B5N3PAs (space group Imm2, orthorhombic), +1.5% shear deformation between [001] and [100]; r²SCAN; strain energy per atom: 1.450 meV atom⁻¹; σ_shear: 3.719 GPa
La2AgAuIn2Ga4 (space group C2), +1.6% biaxial strain in the (001) plane; r²SCAN (remark: doubtful); strain energy per atom: 5.201 meV atom⁻¹
Pb2SnS3 (space group Immm, orthorhombic), (010) plane strained biaxially by +1.5%, remaining dimensions unchanged; PBEsol; strain energy per atom: 5.487 meV atom⁻¹; average in-plane stress (tensile positive): 2.247 GPa
AlB2P2As (space group Imm2, orthorhombic), -0.5% equibiaxial strain in (100); PBEsol; strain energy per atom: 0.735 meV atom⁻¹; average in-plane stress (tensile positive): -1.529 GPa
HgP2 (space group Pna2_1, orthorhombic), +0.75% strain applied along the [001] axis; r2SCAN+D4+SOC; strain energy per atom: 0.280 meV atom⁻¹; uniaxial stress (tension positive): 0.534 GPa
K2ThBr6 (space group P-31m, trigonal), +1% strain applied along the [11-20] axis; PET-OMat-S+D3(BJ) (machine-learned potential); strain energy per atom: 0.159 meV atom⁻¹; uniaxial stress (tension positive): 0.130 GPa
Pd2Ni (space group I4/mmm, tetragonal), +3% strain applied along the [001] axis; EAM (force field); strain energy per atom: 2.882 meV atom⁻¹; uniaxial stress (tension positive): 2.363 GPa
Hf2ZrSnSe8 (space group P3m1, trigonal), +3.6% shear deformation between [11-20] and [0001]; rVV10; strain energy per atom: 1.017 meV atom⁻¹; σ_shear: 0.344 GPa
ordered Hf0.25Zr0.5Ti0.25O2 (space group Pm, monoclinic), (001) plane strained biaxially by +3%, remaining dimensions unchanged; PBEsol; strain energy per atom: 28.03 meV atom⁻¹; average in-plane stress (tensile positive): 7.090 GPa
YFI2 (space group P6_3/mmc, hexagonal), -1.5% equibiaxial strain in (11-20); r2SCAN+D3(BJ)-ATM; strain energy per atom: 2.187 meV atom⁻¹; average in-plane stress (tensile positive): -0.858 GPa
BaCaZnBi2 (space group Cmc2_1, orthorhombic), +1% equibiaxial strain in (001); vdW-DF3-opt2; strain energy per atom: 1.268 meV atom⁻¹; average in-plane stress (tensile positive): 0.855 GPa
2H-cuprous aluminate, uniaxially strained by -4.5% along [1-100], zero transverse strain; PET-OMAD-S (machine-learned potential); strain energy per atom: 20.11 meV atom⁻¹; uniaxial stress (tension positive): -15.02 GPa